DFT results

The 193Ir Mössbauer spectrum of Ti3Ir2Zn (P-3m1) was studied in r²SCAN, where its Ir IS vs. Ir metal equals 2.13 mm/s.
Within r2SCAN+rVV10 shifted to the HSE06 gap, potassium sodium magnesium chloride (K₃NaMgCl₆) (R3̄c) is found to have a refractive index extrapolated to infinite wavelength of 1.61, a high-frequency dielectric constant ε_∞ of 2.58, a refractive index n (λ = 589 nm) of 1.62, an optical birefringence (λ → ∞) of 0.002, a Δn at 589 nm of 0.002 and an Abbe number of 52.
Within r²SCAN, sodium uranium molybdenum oxide (Na₂UMo₂O₁₀) (P2₁2₁2₁) is found to have an electric field gradient V_zz at U of 95.8 ×10²¹ V/m² and an EFG asymmetry (U) of 0.11.
Within r2SCAN+rVV10, thallium strontium plutonium sulfide (Tl₂SrPuS₄) (P2/m) is found to have an electron effective mass at 2° from the a axis of 2.6 mₑ and an effective electron mass in the b direction of 6.7 mₑ.
In the lab, Tl2TiCl6 (Fm-3m) shows a formation enthalpy of -1330 kJ/mol. Within r2SCAN+rVV10, thallium titanium chloride (Tl₂TiCl₆) (Fm3̄m) is found to have an energy above the convex hull of 0.0 meV atom⁻¹, a cohesive energy of the solid of 3.62 eV atom⁻¹, a ρ of 4.86 g/cc and a DFT+SOC formation energy of -1.632 eV atom⁻¹.
Within r2SCAN+U, K₂MnP₂O₇ (P2₁/c) is found to have a modulus of rigidity (G) of 32.1 GPa, an E of 82.0 GPa, a Poisson's ratio (μ) of 0.28, a ρ of 3.14 g/cc, a bulk modulus of 60.1 GPa and a universal anisotropy of 0.40.
C16H4F8S4 (P21/c) was studied in r2SCAN+rVV10, where its energy above the convex hull equals 363 meV atom⁻¹, its cohesive energy of the solid equals 5.13 eV atom⁻¹ and its ρ equals 2.03 g/cc.
cesium calcium hydride (Cs₃Ca₂H₇) (Cmmm) was studied in r2SCAN+rVV10 shifted to the HSE06 gap, where its refractive index extrapolated to infinite wavelength equals 1.76, its high-frequency dielectric constant ε_∞ equals 3.09, its refractive index n (λ = 589 nm) equals 1.81, its optical birefringence (λ → ∞) equals 0.007, its Δn at 589 nm equals 0.011 and its Abbe number equals 21.
Within r²SCAN, Sr₃ZnIn₃ intermetallic (C2/m) is found to have a stiffness matrix element C44 of 27.7 GPa, a stiffness matrix element C55 of 20.0 GPa, a stiffness matrix element C66 of 15.4 GPa, a stiffness matrix element C15 of -2.7 GPa, a stiffness matrix element C25 of 4.8 GPa and a stiffness matrix element C35 of 0.4 GPa.
FeRh₂Pd intermetallic (P4/mmm) was studied in r²SCAN, where its magnitude of the Pd quadrupole coupling constant equals 34.7 MHz and its highest-frequency Pd NQR line equals 10.3 MHz.
lithium cobalt iron oxide (Li₈Co₅Fe₃O₁₆) (P2/m) was studied in r2SCAN+U, where its cell volume per atom equals 8.5 Å³/atom.
Within r²SCAN, lanthanum cobalt copper arsenide (La₂Co₃CuAs₄) (P4̄m2) (remark: metallic, and in good metals electrons carry most of the heat) is found to have a K/μ of 1.72, a v_l of 5.09 km/s, a transverse speed of sound of 2.91 km/s, a mean sound speed of 3.24 km/s, a T_D of 373 K and a minimum lattice thermal conductivity of 0.91 W m-1 K-1.